Ag2H2PCl (Pm), -1% biaxial strain in the (100) plane by PBE+D3(BJ) => longest Cl bond length in the first coordination shell 1.414 angstrom
Sc<sub>2</sub>PCl (Fmmm, #69), under 9 GPa pressure by r²SCAN => longest Cl bond length in the first coordination shell 2.628 angstrom, volume change -11.70 %
Cs3RbCl4 (Cmmm), +1% uniaxial strain along [010] by GGA-PBE => longest Cl bond length in the first coordination shell 4.275 angstrom, mean transverse strain ε<sub>trans</sub> -0.141 %
Cu<sub>2</sub>Rb<sub>2</sub>Cl<sub>3</sub>Br<sub>3</sub> (Cm, #8), [100] axis strained uniaxially by +2% by GGA-PBEsol => longest Cl bond length in the first coordination shell 2.491 angstrom
SnCdCs<sub>2</sub>Br<sub>5</sub>Cl (Amm2, #38), under 2 GPa pressure by GGA-PBEsol => longest Cl bond length in the first coordination shell 2.673 angstrom, volume change -6.248 %
CsO<sub>3</sub>Cl (Pmn2<sub>1</sub>, #31) by GGA-PBE => longest Cl bond length in the first coordination shell 1.511 angstrom
Sc2PBr2Cl (Pmmm), -1% biaxial strain in the (010) plane by GGA-PBE => longest Cl bond length in the first coordination shell 2.564 angstrom, (010) out-of-plane strain 0.276 %
AlCl3 (aluminum trichloride) (C2/m), -0.75% biaxial strain parallel to (001) by PBE+D3(BJ) => longest Cl bond length in the first coordination shell 2.328 angstrom, (001) out-of-plane strain 0.179 %
AgSbCl4 (C2/m), +1% biaxial strain in the (100) plane by PBE+D3(BJ) => longest Cl bond length in the first coordination shell 2.943 angstrom, (100) out-of-plane strain -1.013 %
AuCsBr2Cl (Cm), under 2 GPa pressure by GGA-PBEsol => longest Cl bond length in the first coordination shell 2.369 angstrom, volume change -8.336 %
TaScSb2Cl2 (P2/m), under 6 GPa pressure by PBE+D3(BJ) => longest Cl bond length in the first coordination shell 2.513 angstrom, volume change -10.31 %
NaSbBr2Cl2 (Pm), +1% biaxial strain in the (100) plane by PBE+D3(BJ) => longest Cl bond length in the first coordination shell 2.922 angstrom, (100) out-of-plane strain -0.933 %
AuTe2Cl (Cmcm), -0.5% uniaxial strain along [100] by GGA-PBE => longest Cl bond length in the first coordination shell 3.657 angstrom, mean transverse strain ε<sub>trans</sub> 0.155 %
chromium(II) chloride (CrCl<sub>2</sub>) (Pnn2, #34), (001) in-plane biaxial strain of -0.8% by GGA-PBEsol => longest Cl bond length in the first coordination shell 2.360 angstrom, (001) out-of-plane strain 0.285 %